Within GGA-PBEsol, the (100) face of Ti$_4$N$_5$ (space group I4/m, #87) (film 13.2 angstroms in thickness) is found to have a surface formation energy of 1.6 J m⁻². Within r2SCAN+D3(BJ), a germanium substitutional on indium (site 4 of 8) in ordered InTe$_{0.25}$Se$_{0.5}$S$_{0.25}$ (space group Pm, #6) (substitution level 1/16) is found to have an a-axis length of 7.033 angstrom, a unit-cell parameter b of 4.068 angstrom, a cell parameter along the c axis of 17.03 angstrom, an average of the 4 shortest interatomic distances from the doping site of 2.593 angstrom and a lattice volume change on a per-atom basis of -0.202 %. Ru substituting for Co (next to 9 Co, 1 Fe and 2 Ni) in FeCo7Ni2 (space group P-1) (1 in 21) was studied in r²SCAN, where its a-axis length equals 4.316 angstrom, its unit-cell parameter b equals 4.334 angstrom, its cell parameter along the c axis equals 6.574 angstrom, its average of the 12 shortest interatomic distances from the doping site equals 2.538 angstrom and its lattice volume change on a per-atom basis equals 1.396 %. Within OFR2, ordered Ti$_2$GaSn$_{1.5}$Ge$_{1.5}$ (space group Cm, #8) is found to have an electronic density of states near the Fermi level (within about 0.4 eV) of 0.411 states/eV per atom. A neutral aluminum interstitial in ordered In$_{0.75}$Al$_{0.25}$P$_{0.25}$As$_{0.75}$ (space group Pm, #6) (32-atom supercell) was studied in HSE, where its theoretical max. energy gap near E$_F$ equals 0.734 eV and its theoretical energy gap between occupied and unoccupied states equals 0.000 eV. Sc16Se15N (space group Im-3m) was studied in GGA-PBEsol, where its electronic density of states near the Fermi level (within about 0.4 eV) equals 0.582 states/eV per atom. Within HSE, the (110) surface of Ru2RhNi2Al5 (space group P4mm) (4.2 Å film) (remark: doubtful: it includes the strain energy of another functional's geometry) is found to have a surface formation energy of 2.3 J m⁻². Pt$_2$Pd$_2$Ni$_5$ (space group C2/m, #12) was studied in HSE, where its electronic density of states near the Fermi level (within about 0.2 eV) equals 0.306 states/eV per atom, its electron spin polarization in an energy window around E$_F$ equals -30.30 % and its largest local spin magnetic moment μ$_{spin}$ equals 1.301 Bohr magnetons.